Calculated properties

crystal	symmetry	theory	remark	direction-averaged hole mass mh (harmonic mean) [m₀]
ordered Na1.75Li0.25O	P-43m, cubic	DFT-PBE	doubtful	1.401